r2SCAN predicts that Hf2Pd2In [P4/mbm] (remark: metallic, and in good metals electrons carry most of the heat) has a bulk over shear modulus of 2.52, a longitudinal sound speed of 4.33 km/s, a transverse sound speed of 2.20 km/s, a mean sound speed of 2.47 km/s, a Debye temperature of 276 K and a minimum lattice thermal conductivity of 0.68 W/(m K).
r2SCAN gives Hf3Ti7Ga3Sb3 [P-62m] (remark: metallic, and in good metals electrons carry most of the heat) a bulk over shear modulus of 1.92, a longitudinal sound speed of 5.10 km/s, a transverse sound speed of 2.83 km/s, a mean sound speed of 3.15 km/s, a Debye temperature of 356 K and a minimum lattice thermal conductivity of 0.86 W/(m K).
r2SCAN gives Ti3Cu4Ga2 [C2/m] (remark: metallic, and in good metals electrons carry most of the heat) a bulk over shear modulus of 1.99, a longitudinal sound speed of 5.65 km/s, a transverse sound speed of 3.10 km/s, a mean sound speed of 3.46 km/s, a Debye temperature of 428 K and a minimum lattice thermal conductivity of 1.1 W/(m K).
r2SCAN+rVV10 predicts that C9H6N6 [P-1] has a bulk over shear modulus of 1.97, a longitudinal sound speed of 3.69 km/s, a transverse sound speed of 2.03 km/s, a mean sound speed of 2.26 km/s, a Debye temperature of 317 K and a minimum lattice thermal conductivity of 0.95 W/(m K).
r2SCAN predicts that Mg2Ag4Sn [Immm] (remark: metallic, and in good metals electrons carry most of the heat) has a bulk over shear modulus of 3.24, a longitudinal sound speed of 3.65 km/s, a transverse sound speed of 1.71 km/s, a mean sound speed of 1.92 km/s, a Debye temperature of 212 K and a minimum lattice thermal conductivity of 0.54 W/(m K).
r2SCAN gives HfCoP [Pnma] (remark: metallic, and in good metals electrons carry most of the heat) a bulk over shear modulus of 1.67, a longitudinal sound speed of 5.97 km/s, a transverse sound speed of 3.44 km/s, a mean sound speed of 3.82 km/s, a Debye temperature of 479 K and a minimum lattice thermal conductivity of 1.3 W/(m K).
r2SCAN gives Ga5Al7 [C2/m] (remark: metallic, and in good metals electrons carry most of the heat) a bulk over shear modulus of 4.11, a longitudinal sound speed of 4.73 km/s, a transverse sound speed of 2.03 km/s, a mean sound speed of 2.29 km/s, a Debye temperature of 268 K and a minimum lattice thermal conductivity of 0.75 W/(m K).
r2SCAN gives Zr4PtGa3 [Pmm2] (remark: metallic, and in good metals electrons carry most of the heat) a bulk over shear modulus of 2.10, a longitudinal sound speed of 5.14 km/s, a transverse sound speed of 2.77 km/s, a mean sound speed of 3.10 km/s, a Debye temperature of 343 K and a minimum lattice thermal conductivity of 0.83 W/(m K).